DFT results

The (10$\bar{1}$0) facet of VMoN$_2$ (vanadium molybdenum nitride) (P$\bar{3}$m1, trigonal) (film thickness 4.8 Å) was studied in r2SCAN, where its work function φ equals 4.55 eV.
The (010) facet of Ag$_2$PdO$_2$ (silver palladium oxide) (Immm, orthorhombic) (film thickness 4.6 Å) was studied in PBE, where its work function φ equals 5.02 eV.
YSc$_3$AlN$_5$ (yttrium scandium aluminum nitride) (Imm2, orthorhombic) was studied in SevenNet-l3i5+D3(BJ) (machine-learned potential) (remark: doubtful: the cell and its end members may not have kept one structure), where its energy relative to the composition-weighted average of YSc$_4$N$_5$ and YAl$_4$N$_5$ in their Immm forms equals 44.08 meV/atom.
Within PBE0@PBE, ordered Ga$_{0.6}$Al$_{0.4}$Sb (Cm, monoclinic) is found to have a computed widest DOS gap near the Fermi level E$_F$ of 1.717 eV and a computed electronic gap between occupied and empty levels of 1.717 eV. When Ga0.6Al0.4Sb (alloy, F-43m) is measured, the band gap is 1.16 eV (300 K, cast ingot, p-type 8.6e17 to 2.8e18 cm-3, optical).
the Be-Al-Co compound BeAlCo$_2$ (Fm$\bar{3}$m, cubic) was studied in PBEsol, where its enthalpy of formation equals -0.41 eV per atom.
Within vdW-DF-cx, the (100) facet of NbWSi$_4$ (niobium tungsten silicide) (Cmmm, orthorhombic) (film thickness 6.9 Å) is found to have a work function φ of 4.12 eV.
Within PBE, the (010) surface of Nb2AsP (Imm2) (8.5 Å film) (remark: doubtful: it includes the strain energy of another functional's geometry) is found to have a specific surface energy of 2.48 J/m2.
the (11$\bar{2}$0) ordered In$_{0.5}$Al$_{0.5}$Sb surface (P3m1, trigonal) (film thickness 6.7 Å) was studied in HSE06@PBE, where its IP equals 5.24 eV.
Within PBE+D3(BJ), the (010) In$_2$AlPAs$_2$ surface (Cm, monoclinic) (film thickness 8.4 Å) (remark: doubtful: it includes the strain energy of another functional's geometry) is found to have a specific surface energy of 0.77 J/m2.
Within PBEsol, the (11$\bar{2}$0) V$_2$CSi surface (R$\bar{3}$m, rhombohedral) (film thickness 5.7 Å) is found to have a specific surface energy of 2.64 J/m2.
the (010) FeB-type TiSi surface (Pnma, orthorhombic) (film thickness 3.6 Å) was studied in PBE, where its work function φ equals 4.31 eV.
Within vdW-DF, a neutral strontium vacancy in Sr$_2$ZrRuO$_6$ (strontium zirconium ruthenium oxide) (I4/m, tetragonal) (30-atom supercell, referenced to the pure elements) (remark: doubtful: it includes the strain energy of another functional's geometry) is found to have an E$_f$ of 6.07 eV.